Calculated properties

Q: What does MS2 give for B2NP (space group P-4m2, no. 115)?
A: The calculated electronic band gap is 1.68 eV.

Q: What does DFT-PBE give for B2 cobalt aluminide (-1.6% biaxial strain in the (001) plane)?
A: The in-plane ρ_0 × λ (⊥ c) is 19.14 10⁻¹⁶ Ω m², the c-axis resistivity–mean free path product is 10.06 10⁻¹⁶ Ω m², the E(ε) − E(0) is 5.568 meV atom⁻¹ and the ⟨σ_∥⟩ (tension positive) is -4.421 GPa.

Task: estimate the PET-OMat-S (machine-learned potential) result for In3P2Sb (space group Imm2, no. 44).
Answer: lowest optical phonon frequency at Γ (imaginary shown as negative) 48.88 cm⁻¹

Q: What does DFT (LDA) give for WMoIrAg (space group Pmm2, no. 25)?
A: The D(E) averaged from about 0.2 eV below to about 0.2 eV above E_F is 0.684 states/eV per atom and the ⟨v_F⟩ is 3.949 10⁵ m/s.